First-principles data

We ran HSE on CuGaGe in F-43m and found that its theoretical VBM–CBM gap is 0.0 eV.

When HfSeH2 in R3m (-0.75% (0001) biaxial strain) is calculated with GW (G0W0 from HSE06), the theoretical VBM–CBM gap is 1.5 eV.

We ran TASK on Li2ThGeSe4 in P2/m and found that its theoretical VBM–CBM gap is 1.9 eV.

We ran SCAN on CsScSe2 in R3m and found that its theoretical VBM–CBM gap is 1.8 eV.

We ran HSE on Cd3ZnTe4 in P-43m and found that its theoretical VBM–CBM gap is 1.7 eV.

We ran HSE on Au5Ag in Cmmm (ε = +1% along [010], all other strain components zero) and found that its theoretical VBM–CBM gap is 0.0 eV.

When SiC in P-6m2 (pressure: 2 GPa) is calculated with BEEF-vdW, the theoretical VBM–CBM gap is 1.8 eV. In the lab, SiC (phase not stated) at ambient pressure shows a band gap of 2.86 eV (single crystal, 300 K, optical absorption).

We ran HSEsol on WPdPt in Cmcm and found that its theoretical VBM–CBM gap is 0.0 eV.

We ran MVS on K2CsNbO4 in I-4 and found that its theoretical VBM–CBM gap is 4.4 eV.

We ran HSE12s on Zr2MoCN in C2 and found that its theoretical VBM–CBM gap is 0.0 eV.

We ran HSE on Ti2VSi3 in Amm2 (pressure: 8 GPa) and found that its theoretical VBM–CBM gap is 0.0 eV.

When LaGe2TaO8 in I-4m2 is calculated with r²SCAN, the theoretical VBM–CBM gap is 3.6 eV.

We ran GGA-PBEsol on KYTe2 in P-3m1 and found that its theoretical VBM–CBM gap is 1.2 eV.

When LiKMoO4 in I-4 (with the lattice vectors of LiAgMoO4) is calculated with DD-r²SCANH, the theoretical VBM–CBM gap is 8.3 eV.

We ran GGA-PBEsol on MgHfN2 in R-3m and found that its theoretical VBM–CBM gap is 1.1 eV.

When LaFeF6 in Fm-3m (+0.8% (110) biaxial strain) is calculated with HSE, the theoretical VBM–CBM gap is 5.2 eV.